Simulation summary

Calculations on polar Pca2₁ HfO2 containing Mg on 3.12% of cation sites together with compensating O-site vacancies on 1.56% of O sites ((111) film, -1% biaxial strain, Hf31MgO63 SQS cell, single domain, axis 1 = long axis, axis 3 ∥ P (fluorite reference)) with GGA-PBEsol (remark: not checked against measurements) yield a piezoelectric stress constant e33 of -1.35 C/m2, a piezoelectric stress constant e31 of -1.23 C/m2, a piezoelectric stress constant e32 of -1.36 C/m2, a piezoelectric stress constant e15 of -0.18 C/m2 and a piezoelectric stress constant e24 of 0.66 C/m2.
With HSE06, we obtain for Al0.75Sc0.25N (wurtzite), Gd content 4.17% of cation sites (fully relaxed, single Al34Sc12Gd2N48 SQS, single domain) (remark: not checked against measurements) a piezoelectric stress constant e33 of 2.21 C/m2, a piezoelectric stress constant e31 of -0.70 C/m2, a piezoelectric stress constant e15 of -0.29 C/m2 and an e31,f piezoelectric coefficient of a substrate-clamped film of -1.87 C/m2.
With LDA, we obtain for Ga0.75Sc0.25N (wurtzite), In content 12.5% of cation sites (fully relaxed, single Ga30Sc12In6N48 SQS, single domain) (remark: not checked against measurements) a piezoelectric stress constant e33 of 1.57 C/m2, a piezoelectric stress constant e31 of -0.56 C/m2, a piezoelectric stress constant e15 of -0.31 C/m2 and an e31,f piezoelectric coefficient of a substrate-clamped film of -1.32 C/m2.
With r²SCAN, we obtain for AlN (wurtzite), Y content 33.3% of cation sites ((0001) film, +2% epitaxial strain, one Al32Y16N48 SQS supercell, single-domain state) (remark: not checked against measurements) a piezoelectric stress constant e33 of 2.32 C/m2, a piezoelectric stress constant e31 of -0.65 C/m2, a piezoelectric stress constant e15 of -0.25 C/m2 and an e31,f piezoelectric coefficient of a substrate-clamped film of -1.90 C/m2.
Calculations on polar Pca2₁ HfO2 containing Nd on 18.8% of cation sites together with compensating O-site vacancies on 4.69% of O sites (σ = 0, Hf26Nd6O61 SQS (one configuration), monodomain, direction 1 = longest axis, direction 3 = +P defined from the fluorite structure) with GGA-PBEsol (remark: not checked against measurements; the polar phase is strongly distorted) yield a piezoelectric stress constant e33 of -0.76 C/m2, a piezoelectric stress constant e31 of -0.79 C/m2, a piezoelectric stress constant e32 of -0.58 C/m2, a piezoelectric stress constant e15 of 0.12 C/m2 and a piezoelectric stress constant e24 of 0.45 C/m2.
Calculations on polar Pca2₁ Hf0.5Zr0.5O2 containing Zn on 3.12% of cation sites together with compensating O-site vacancies on 1.56% of O sites ((001) film, 0% biaxial strain, Zr16Hf15ZnO63 SQS cell, single domain, axis 1 = long axis, axis 3 ∥ P (fluorite reference)) with r²SCAN (remark: not checked against measurements) yield a piezoelectric stress constant e33 of -1.23 C/m2, a piezoelectric stress constant e31 of -1.78 C/m2, a piezoelectric stress constant e32 of -1.65 C/m2, a piezoelectric stress constant e15 of -0.26 C/m2 and a piezoelectric stress constant e24 of 0.64 C/m2.
With LDA, we obtain for wurtzite AlN co-doped with Ca (25% of cation sites) and Ge (25% of cation sites) (fully relaxed, single Al24Ca12Ge12N48 SQS, single domain) (remark: not checked against measurements) a piezoelectric stress constant e33 of 1.52 C/m2, a piezoelectric stress constant e31 of -0.59 C/m2, a piezoelectric stress constant e15 of -0.35 C/m2 and an e31,f piezoelectric coefficient of a substrate-clamped film of -1.26 C/m2.
With LDA, we obtain for polar Pca2₁ ZrO2 containing Sr on 3.12% of cation sites together with compensating O-site vacancies on 1.56% of O sites ((001) film, +3% biaxial strain, Zr31SrO63 SQS cell, single domain, axis 1 = long axis, axis 3 ∥ P (fluorite reference)) (remark: not checked against measurements) a piezoelectric stress constant e33 of -2.53 C/m2, a piezoelectric stress constant e31 of -2.91 C/m2, a piezoelectric stress constant e32 of -2.33 C/m2, a piezoelectric stress constant e15 of -0.60 C/m2 and a piezoelectric stress constant e24 of 0.46 C/m2.